DFT results

At the SevenNet-l3i5 (machine-learned potential) level, the (100) face of indium bismuth telluride InBi3Te4 (I4/mmm, No. 139) (6.4-Å-thick slab) shows a surface energy of 0.10 J/m².
At the vdW-DF3-opt2 level, the (100) face of strontium lanthanum silver selenide SrLaAgSe3 (P2_1/m, No. 11) (22.9-Å-thick slab) (remark: doubtful: it includes the strain energy of another functional's geometry) shows a surface energy of 0.83 J/m².
At the r²SCAN+D3(BJ) level, the (100) face of Cd5S2Se3 (I-4m2, No. 119) (6.3-Å-thick slab) shows a surface energy of 0.55 J/m².
At the HSE06 hybrid DFT level, the (11-20) face of rubidium potassium hydride Rb4KH5 (R-3m, No. 166) (4.1-Å-thick slab) shows a surface energy of 0.23 J/m².
According to DFT (PBEsol), the (10-10) face of calcium scandium selenide CaScSe2 (R-3m, No. 166) (4.5-Å-thick slab) has a surface energy of 0.85 J/m².
At the DFT (PBEsol) level, the (101) face of intermetallic CoSn4 (P4/nbm, No. 125) (8.3-Å-thick slab) shows a surface energy of 0.75 J/m².
According to LDA+U, the (0001) face of plutonium(III) oxide (Pu2O3) (P-3m1, No. 164) (11.7-Å-thick slab) (remark: doubtful: it includes the strain energy of another functional's geometry) has a surface energy of 1.20 J/m².
At the r²SCAN+D3(BJ) level, the (100) surface of WZnAl2 (I-4m2) (9.2 Å film) shows a surface energy of 2.79 J/m².